{"formula": "Sc3NiCu2Al3", "sg": "P-62m", "xc": "r²SCAN", "bulk modulus [GPa]": 109}
{"formula": "Ca4As2N", "sg": "I4/mmm", "xc": "r²SCAN", "bulk modulus [GPa]": 58}
{"formula": "HfV3Ga2N2", "sg": "P3m1", "xc": "r²SCAN", "bulk modulus [GPa]": 157}
{"formula": "Sc2Rh4InGa", "sg": "P4/mmm", "xc": "r²SCAN", "bulk modulus [GPa]": 173}
{"formula": "NiC4O4·4H2O", "sg": "C2/c", "xc": "r²SCAN+U+rVV10", "bulk modulus [GPa]": 34}
{"formula": "ZnFeF5", "sg": "P-1", "xc": "r²SCAN+U", "bulk modulus [GPa]": 61}
{"formula": "YSc3Fe", "sg": "Pm-3m", "xc": "r²SCAN", "bulk modulus [GPa]": 54}
{"formula": "Sc5As4Se", "sg": "Immm", "xc": "r²SCAN", "bulk modulus [GPa]": 91}
{"formula": "cobalt digermanide", "sg": "I4/mcm", "xc": "r²SCAN", "bulk modulus [GPa]": 144}
{"formula": "Ni3Pt3Ga2", "sg": "Pmmm", "xc": "r²SCAN", "bulk modulus [GPa]": 216}
{"formula": "In4GeSb2Te", "sg": "I-42m", "xc": "r²SCAN+rVV10", "bulk modulus [GPa]": 46}
{"formula": "Rh4Zn", "sg": "I4/m", "xc": "r²SCAN", "bulk modulus [GPa]": 242}